Calculated properties

LDA on r2SCAN+rVV10 geometries predicts that a slab model of the monoclinic HfO2 (-111) surface (P21/c, free-standing, 8 cation layers) (zero adsorbate coverage) (remark: not checked against measurements) has an E_surf (mean of both faces) of 1.39 J m⁻², an excess energy over the monoclinic bulk crystal (space group P21/c) of 236.9 meV per cation and an absolute vacuum-level difference between the two surfaces of 0.00 eV.
PBEsol on r2SCAN+rVV10 geometries predicts that an unsupported 8-cation-layer Hf0.5Zr0.5O2 (112) slab cleaved from the tetragonal P42/nmc phase (alternating Hf/Zr planes, NH replacing O at a coverage of 1 per 37 Å² per side, indexed to a 3.6 × 3.6 × 5.2 Å cell) (remark: not checked against measurements; it may have no barrier to the lower form; only metastable) has an E_surf (mean of both faces, relative to the crystal and free NH3 and H2O at 0 K) of 1.99 J m⁻² and a total energy referenced to the monoclinic (P21/c) bulk crystal and isolated NH3 and H2O at T = 0 K of 676.2 meV per cation.
r2SCAN+rVV10 predicts that an unsupported 2-cation-layer ZrO2 (101) slab cleaved from the tetragonal P42/nmc phase (indices defined for lattice constants 3.6, 3.6, 5.2 Å, nothing adsorbed) (remark: not checked against measurements) has an E_surf (mean of both faces) of 1.39 J m⁻², an excess energy over the monoclinic bulk crystal (space group P21/c) of 1049.6 meV per cation, an energy of the parent bulk crystal relative to the bulk monoclinic (P21/c) phase of 60.9 meV per cation and an absolute vacuum-level difference between the two surfaces of 0.00 eV.